DFT results

[harmonic transition-state theory on RPBE//rev-vdW-DF2] fragmentation of adsorbed SiCl2OH into SiCl2 and OH adspecies on Si-terminated t-MoSi2(112): log10 of the forward rate constant in s⁻¹ (200 °C) = 12.6, log10 of the forward rate constant in s⁻¹ (300 °C) = 12.7, log10 of the forward rate constant in s⁻¹ (400 °C) = 12.7, log10 of the backward rate constant in s⁻¹ (300 °C, per site at unit coverages) = 9.3
[r²SCAN on HSE06 geometries] wurtzite aluminum nitride, nitrogen-site chlorine, spin-1/2 center with charge -1, near-Cs symmetry: net spin on all the Al atoms = 0.66 electrons, net spin on all the Cl atoms = 0.07 electrons, net spin on all the N atoms = 0.27 electrons
[r2SCAN] 4H-silicon carbide (P63mc), defect pair of a carbon interstitial and the oxygen interstitial, 4H host, defect of charge 0 at the C site having 4 Si atoms between 1.88 and 1.90 Å away (remark: such values missed their lab check; the frozen core may make Si's shifts 10 to 20% too large): initial-state Si 2p binding-energy shift from the perfect crystal (one atom 3.4 Å from the defect's centre) = -0.35 eV
[optB86b-vdW on r²SCAN geometries] TaC (tantalum monocarbide) (Fm-3m), vacancy-mediated nickel diffusion, substitutional on the C site, paired with a C vacancy, chemical potentials limited by the elemental phases or spontaneous vacancy formation, competing compounds neglected (remark: the same calculation in r2SCAN missed its lab check; diffusion in real samples may be far faster): activation energy of diffusion with equilibrium vacancies (Ta-rich) = 2.68 eV, activation energy of diffusion with equilibrium vacancies (C-rich) = 3.28 eV
[dielectric-dependent range-separated hybrid r²SCAN] interstitial S inside the layer in free-standing monolayer 2H-WS2 (remark: the same atoms are lower as another defect; such values missed their lab check): transition level above valence band (+1/0) = 0.85 eV, transition level below conduction band (+1/0) = 2.08 eV, transition level relative to the vacuum level (+1/0) = -5.58 eV, transition level above valence band (0/-1) = 2.59 eV, transition level below conduction band (0/-1) = 0.34 eV, transition level relative to the vacuum level (0/-1) = -3.84 eV
[transition-state theory on optB88-vdW//r²SCAN+rVV10] bare W(110), reaction Hf(OiPr)4 → C12H27HfO4* + H* (by C-H scission; Hf(OiPr)4 = tetraisopropoxohafnium) at a full inhibitor layer of acetic acid (bound by AcOH → C2H3O2* + ½ H2; 7.4 per nm²), 1.48 nm² cell, gas at 10 Pa (remark: not checked against measurements; from a constrained structure, not a true saddle; the final products' energy is unknown; the inhibitors move aside, over an unknown barrier; with estimated vibrations): log10 of the net rate per site in s⁻¹, ignoring competing reactions (150 °C) = -45.1, log10 of the net rate per site in s⁻¹, ignoring competing reactions (250 °C) = -37.8, log10 of the net rate per site in s⁻¹, ignoring competing reactions (350 °C) = -32.7
[r²SCAN ΔSCF on r²SCAN+rVV10 geometries] TiN(100) (clean surface), Si atom (bonded to O and 3 C) of intact adsorbed SiMe3(OEt), areal coverage of 0.86 per square nanometer (remark: its lab check passed, but had no case like this; the hole is probably overscreened in this small cell): core-level Si 2p3/2 binding energy (from the Fermi level, calibrated to one measured line) = 102.92 eV
[r2SCAN] YAl3N4 (Cm), aluminum-site chromium, alloy with ordered site occupancy, 2a crystallographic site with 4 adjacent nitrogen atoms, 1.95 Å away on average: Bader charge of the Cr atom (defect charge +3) = 1.86 e, Bader charge of the Cr atom (defect charge +2) = 1.80 e, Bader charge of the Cr atom (defect charge +1) = 1.70 e, Bader charge of the Cr atom (defect charge 0) = 1.53 e, Bader charge of the Cr atom (defect charge -1) = 1.25 e
[HSE06] beta-silicon nitride (P63/m), titanium interstitial, net magnetization 2 μB (q = 0), 1 μB (q = -1), metastable geometry for q = -1 (remark: one charge is never the lowest (negative U); such values missed their lab check): relaxation energy (charge 0, from the geometry of charge -1) = 0.60 eV, Huang Rhys factor (charge 0, from the geometry of charge -1) = 9.2, effective phonon energy (charge 0, along the 0/-1 configuration coordinate) = 51 meV, relaxation energy (charge -1, from the geometry of charge 0) = 0.53 eV, Huang Rhys factor (charge -1, from the geometry of charge 0) = 8.5, effective phonon energy (charge -1, along the 0/-1 configuration coordinate) = 46 meV
[HSE06] rock-salt magnesia, magnesium-site niobium, energetically preferred configuration in each charge state (remark: not checked against measurements): slope of the formation energy with tensile biaxial strain in the (001) plane (charge +3, Fermi level at the valence band top) = -166 meV/%, slope of the formation energy with tensile strain under uniaxial stress along [110] (charge +3, Fermi level at the valence band top) = -79 meV/%
[ωB97X-D3(BJ)] gaseous SiF4(PMe3)⁻, doublet, in loosely held pieces, anion of: tetrafluoro(trimethylphosphine)silicon (remark: the ion is at best metastable): Hirshfeld charge on the Si atom = 0.23 e, least positive Hirshfeld charge on one F atom = -0.31 e, most positive Hirshfeld charge on one F atom = -0.26 e, Hirshfeld spin population on the Si atom = 0.71, lowest Hirshfeld spin population on one F atom = 0.03, highest Hirshfeld spin population on one F atom = 0.11
[rev-vdW-DF2] AlH2(N(CH3)2) on Al3Ti(110) terminated by aluminum (remark: some starts fell apart, so it may be short-lived): longest Al-H bond length within the adsorbate = 1.83 Å
[r2SCAN] the MnP-type PtSi(010) / 4 atomic planes of hcp Ru(0001) / MnP-type PtSi(010) junction, listed from the bottom up, matched at 3:16:3 surface cells, strained by up to 3.1%, each crystal's close-packed rows turned from the last one's by 8° then 8° (remark: an idealized interface; a lower structure may exist): net Bader charge per area of the lower PtSi = 0.9 e/nm², net Bader charge per area of the Ru = -1.8 e/nm², net Bader charge per area of the upper PtSi = 0.9 e/nm²
[r²SCAN+rVV10//rev-vdW-DF2] adsorbed 1,3-C6H8 (cyclohexadiene) on Ir(211), chd: 1,3-cyclohexadiene (remark: the same calculation in rev-vdW-DF2 missed its lab check): adsorption energy (negative if bound) = -3.89 eV, formation energy (against CH4(g) and H2(g)) = 3.51 eV
[r2SCAN] cubic boron arsenide, boron-site silicon, defect charge of +1: displacement of Si from the lattice site = 0.00 Å
[r²SCAN-D4/SMD//B3LYP-D4 with 12 explicit outer waters] [Ru(H2O)6]³⁺ + NO3⁻ ⇌ [Ru(NO3)(H2O)5]²⁺ + H2O in water, ligand, in any protonation state: nitrate (remark: the same calculation in ωB97M-V/SMD missed its lab check; the method's mean absolute error on like measurements is 1.9 log units): log10 of the binding constant at 25 °C = 3.1
[binary-encounter-Bethe (BEB) theory on Hartree-Fock orbitals with an ωB97M-V threshold] gaseous Al(MeCp)Me, name: methyl(methylcyclopentadienyl)aluminium (remark: not checked against measurements): total electron-impact ionization cross section at 8 eV = 0.674 Å², total electron-impact ionization cross section at 10 eV = 1.51 Å², total electron-impact ionization cross section at 12 eV = 2.71 Å², total electron-impact ionization cross section at 15 eV = 4.63 Å², total electron-impact ionization cross section at 20 eV = 8.79 Å², total electron-impact ionization cross section at 30 eV = 14.7 Å²
[HSE06] vacancy of Mo beside O on S's site in free-standing monolayer 2H-MoS2 (remark: such sites, shapes and spins missed their lab check): distance from the O atom to its nearest neighbour, Mo (charge +1) = 1.89 Å, Bader charge of the O atom (charge +1) = -1.00 e, distance from the O atom to its nearest neighbour, Mo (charge 0) = 1.88 Å, Bader charge of the O atom (charge 0) = -0.99 e, net spin moment (charge -1) = 1 μB, distance from the O atom to its nearest neighbour, Mo (charge -1) = 1.91 Å
[r2SCAN] a-In–Ga–Zn–O with cation ratio In:Ga:Zn = 5:1:3, In atom (bonded to 5 O; 3.22 Å from the defect) at an O vacancy holding two H (charge +2; as one H on metal and a hydroxyl; the missing O was bonded to 3 In and 1 Zn; nearest metals In at 2.1 Å, In at 2.1 Å, In at 2.6 Å, Zn at 2.7 Å and In at 3.6 Å) (remark: not checked against measurements; a learned potential made the glass; includes a lasting rearrangement of the glass; without the cell's charged background, about 0.2 eV higher per unit of positive charge; with the core hole its sign may differ): initial-state In 1s binding-energy shift (relative to its element's mean in the defect-free film) = 0.26 eV, initial-state In 1s binding-energy shift (relative to the same atom without the defect) = 0.38 eV
[HSE06] monoclinic hafnium dioxide (P21/c), defect pair of oxygen-site fluorine and a hafnium vacancy, energetically preferred configuration in each charge state (remark: not checked against measurements): lowest principal value of the elastic dipole (positive if it expands the crystal) (charge -3, Fermi level at the valence band top) = 3.7 eV, middle principal value of the elastic dipole (positive if it expands the crystal) (charge -3, Fermi level at the valence band top) = 5.0 eV, highest principal value of the elastic dipole (positive if it expands the crystal) (charge -3, Fermi level at the valence band top) = 17.6 eV
[RPBE//rev-vdW-DF2] the reaction CH3OH* → CH3O* + H* on Si-terminated IrSi(011) (axes b < a < c): activation barrier from the adsorbed reactant = 0.27 eV, energy of the transition state relative to the gas-phase reactant = -0.11 eV
[r²SCAN+rVV10//rev-vdW-DF2] MoH2* + H* → MoH* + H2* step on the (111) surface of Mo (remark: the same calculation in rev-vdW-DF2 missed its lab check; the top lies below the separated reactants or products): activation barrier from the separately adsorbed reactants = 1.13 eV
[PBE0-D3(BJ)//ωB97X-D3(BJ)] gas-phase NbF4Cl fragmenting into NbF4 and atomic chlorine (remark: not checked against measurements): bond dissociation energy at 0 K = 3.59 eV
[r²SCAN ΔSCF on r²SCAN+rVV10 geometries] bare a-InGaZnO4, F atom (bonded to Si) of intact adsorbed SiF4, areal coverage of 0.86 per square nanometer (remark: not checked against measurements; one small patch, and a learned potential made the glass): core-level F 1s binding-energy shift (relative to F bonded to Si in gaseous SiF4) = -3.62 eV, initial-state part of the F 1s shift (relative to F bonded to Si in gaseous SiF4) = -2.21 eV, final-state (screening) part of the F 1s shift (relative to F bonded to Si in gaseous SiF4) = -1.41 eV